[r2SCAN ΔSCF on r2SCAN+rVV10 geometries] (0001) face of ruthenium with 25% of its hcp hollows filled by oxygen in a 2×2 superstructure, surface Ru atom (bonded to H and 9 Ru; 1.2 Å below the adsorbate-free surface's top heavy atom) beside intact adsorbed SiHMe3, adsorbed at a surface density of 0.99 × 10¹⁴ per cm² (remark: its lab check passed, but had no case like this; at best metastable, as a reacted form is lower): binding energy of the Ru 3d5/2 photoemission line (zero at the Fermi level, calibrated using one measured line) = 279.62 eV, Ru 3d5/2 binding energy shift relative to the substrate peak = -0.37 eV, Ru 3d5/2 BE shift from the substrate line (initial-state part only) = -0.37 eV, Ru 3d5/2 core-level shift from the substrate line (final-state part only) = 0.00 eV